As measured, Rb (Im-3m) has a vacancy formation energy of 0.27 eV. When the neutral point defect V_Rb in hcp Rb [P63/mmc, #194] (36-site supercell, all Δμ = 0 relative to the elemental phases) is calculated with DFT-LDA (remark: doubtful: it includes the strain energy of another functional's geometry), the formation energy E_f is 0.81 eV.